First-principles data

When a (0001)-oriented surface of YAl2Ge2 in P-3m1, no. 164 (Al-terminated, with Ge beneath) is calculated with DFT-r2SCAN, the surface energy per unit area is 0.81 J/m2.
When the (100) surface of LiCa2InGe2 in Pnma (ending in Li (out of LiCa) over Ca (out of LiCa) and CaIn) is calculated with DFT-r2SCAN, the work function φ is 2.47 eV.
When substitutional vanadium on the Ge site in Hg2GeO4 in Fddd, no. 70 is calculated with DFT-HSE06, the E(+/0) - E_VBM is 2.24 eV and the E_CBM - E(+/0) is 0.04 eV.
When a V_Ag center in AgIn(SO4)2 in C2/m, no. 12 is calculated with r2SCAN with HSE06 band edges (remark: further charges may be stable), the number of unpaired electrons in the 0 charge state is 1 and the number of unpaired electrons in the -1 charge state is 0.00.